With LDA, we obtain for potassium cadmium zirconium oxide (K$_2$CdZrO$_4$) (I$\bar{4}$, No. 82) a calculated minimum vertical band gap of 3.143 eV.
With HSE06, we obtain for Ag (elemental silver) (Fm$\bar{3}$m, No. 225) (ε$_{biax}$ = +1.5% in the (111) plane) a near-Fermi-level density of states (DOS, window half-width ≈ 0.2 eV) of 0.235 states/eV per atom and a ⟨v$_F$⟩ of 16.16 10⁵ m/s.
In the lab, FeV (Pm-3m) shows a saturation moment per atom of 0.49 μB (CuZn type, 0 K, ordered state). Calculations on B2 FeV with rSCAN (remark: doubtful) yield a net magnetization of 0.39 μB per atom.
With HSE06, we obtain for intermetallic MoNiCu$_2$ (P4mm, No. 99) a calculated E$_g$ of 0.00 eV.
Calculations on magnesium lithium tin selenide (MgLi$_2$SnSe$_4$) (I$\bar{4}$, No. 82) with HSE06 yield an orientationally averaged effective hole mass (harmonic average) of 0.600 m0.
Calculations on intermetallic Pd$_3$Cu$_2$ (R$\bar{3}$m, No. 166) (at p = 8 GPa) with MACE-MPA-0 (machine-learned potential) (remark: without LO-TO splitting) yield a highest optical phonon frequency at Γ of 250 cm^-1.
With HSE06, we obtain for strontium tin lead oxide (Sr$_2$SnPbO$_6$) (Cm, No. 8) a calculated E$_g$ of 2.74 eV.
With PBEsol, we obtain for Th2NSbO (P3m1) a formation energy from the elements of -2.13 eV atom⁻¹.
With r²SCAN+SOC, we obtain for intermetallic LaYCu$_2$In$_6$ (Amm2, No. 38) a near-Fermi-level density of states (DOS, window half-width ≈ 0.2 eV) of 0.258 states/eV per atom.
Calculations on Heusler TaRu2Al (Fm-3m) with r2SCAN yield a frequency of the lowest Γ-point optical mode (negative values denote imaginary frequencies) of 178.8 cm^-1.
With r²SCAN+rVV10, we obtain for BeCdSSe (P3m1, No. 156) a calculated E$_g$ of 1.31 eV.
Calculations on magnesium lead sulfide (MgPb$_2$S$_3$) (Immm, No. 71) with rVV10 (remark: doubtful: it includes the strain energy of another functional's geometry) yield a formation energy from the elements of -0.94 eV atom⁻¹.